crystal, symmetry, system, functional, remark, result
TiC (titanium carbide), Fm-3m, "Ar at a vacancy trap on the Ti sublattice, Ar next to 5 Ti and 9 C, host C displaced off the lattice sites", PBEsol on rescaled r2SCAN geometries, "not checked against measurements; the lowest interstitial has a host atom off its site, which may take a high barrier to reach; the lone vacancy reconstructs, with host C displaced off the lattice sites", "binding energy of interstitial Ar to the vacancy (positive if they attract, without zero-point energy) 3.92 eV; binding energy of interstitial Ar to the vacancy (positive if they attract, with zero-point energy from r2SCAN) 3.92 eV"
TaC (tantalum carbide), Fm-3m, "Ar at a vacancy trap on the Ta sublattice, Ar next to 6 C and 12 Ta", PBEsol on rescaled r2SCAN geometries, "not checked against measurements; the small cell strains the interstitial, raising its energy", "binding energy of interstitial Ar to the vacancy (positive if they attract, without zero-point energy) 6.35 eV; binding energy of interstitial Ar to the vacancy (positive if they attract, with zero-point energy from r2SCAN) 6.35 eV"
WN (tungsten mononitride), Pm-3m, "Ar at a vacancy trap on the N sublattice, Ar next to 4 W and 8 N", r2SCAN, "not checked against measurements; the lowest interstitial has a host atom off its site, which may take a high barrier to reach; in the undisturbed crystal it would dissolve less, bind to vacancies much more strongly and perhaps move faster; the small cell strains the interstitial, raising its energy", "binding energy of interstitial Ar to the vacancy (positive if they attract, without zero-point energy) 3.58 eV; binding energy of interstitial Ar to the vacancy (positive if they attract, with zero-point energy) 3.58 eV"